Calculated properties

With transition-state theory on optB88-vdW//r2SCAN+rVV10 (no better than guessing on published processes), we obtain for the initial uptake of Mo(CO)6 after the inhibitor butanal (100 Pa; a full layer wherever it stays) on pristine W(110) compared with an amorphous Si3N4 surface carrying 4.3 NH2 and 4.3 NH groups per nm² (precursor partial pressure 10 Pa) (remark: r2SCAN+rVV10 missed its lab check on sticking probabilities; first steps on ideal surfaces, not a film's selectivity; one patch of a glass that a learned potential made; the limits are for a further step that takes 1 s or no time; the slab has a lower form; this approach missed its lab check on selectivity; uptake on W(110) is rough) a lower bound on the base-10 logarithm of the uptake rate on W(110) relative to Si3N4 at 350 °C of -6.9 and an upper limit of log10 of the uptake rate on W(110) over that on Si3N4 at 350 °C of -5.1.